[LDA] GaKS3 [Cmc21]: me* = 0.28 m_e
[PBEsol] K6OSI2 [Fm-3m]: me* = 0.32 m_e
[r²SCAN] KGaS2 [I4/mcm] (remark: doubtful): me* = 0.44 m_e
[r²SCAN] ZnPb5S5Te [Cm]: me* = 0.44 m_e
[r²SCAN+D3(BJ)-ATM] La4Ba3S9 [R3]: me* = 1.35 m_e
[HLE17] CsLiZnSe2 [I-4m2]: me* = 0.28 m_e
[r²SCAN] Sn2HfS6 [R-3]: me* = 0.50 m_e
[r²SCAN] Cs2SiCl6 [Fm-3m]: me* = 0.67 m_e
[PBEsol] Be2Ge2P3Sb [C2] (remark: doubtful: the gap is so narrow that the bands may be inverted): me* = 0.31 m_e
[vdW-DF3-opt2] AuCs2Br [Fm-3m]: me* = 0.38 m_e
[PBEsol] SnHgS2 [R3m] (remark: doubtful): me* = 0.16 m_e
[PBEsol] La2Sr3O5Te [P4/mmm]: me* = 0.30 m_e